Calculated properties

* Li3Zn in Fm-3m: DFT-PBEsol elastic stiffness c44 21.96 GPa, Voigt-Reuss-Hill Poisson ratio ν_VRH 0.334